DFT results

When the gas-phase reaction AsH2(tBu) + H2O → AsH(tBu)(OH) + H2 is calculated with PBE0-D3(BJ), the magnitude of the transition state's imaginary frequency is 1256 cm-1, the O-H distance in the transition state (breaking bond) is 1.127 Å, the As-H distance in the transition state (breaking bond) is 1.997 Å, the H-H distance in the transition state (forming bond) is 1.122 Å and the As-O distance in the transition state (forming bond) is 2.063 Å. When the gas-phase reaction CH2NH → HCN + H2 is calculated with PBE0-D3(BJ), the magnitude of the transition state's imaginary frequency is 2325 cm-1, the N-H distance in the transition state (breaking bond) is 1.417 Å, the C-H distance in the transition state (breaking bond) is 1.481 Å and the H-H distance in the transition state (forming bond) is 1.081 Å. We ran PBE0-D3(BJ) on the gas-phase reaction Ti(nPr)Cl3 → TiHCl3 + propene and found that its magnitude of the transition state's imaginary frequency is 108 cm-1, its C-H distance in the transition state (breaking bond) is 1.962 Å, its Ti-C distance in the transition state (breaking bond) is 2.483 Å and its Ti-H distance in the transition state (forming bond) is 1.665 Å. We ran PBE0-D3(BJ) on the gas-phase reaction SiMe3(NEtMe) → SiMe3(NHMe) + C2H4 and found that its magnitude of the transition state's imaginary frequency is 830 cm-1, its C-H distance in the transition state (breaking bond) is 1.753 Å, its N-C distance in the transition state (breaking bond) is 1.575 Å and its N-H distance in the transition state (forming bond) is 1.128 Å.